beta-GaN, temperature: 300, bands: hse06, carriers: electrons, doping: 19; strained cells' levels (r2SCAN, without spin-orbit coupling); CBM deformation potential E_def 6.5 eV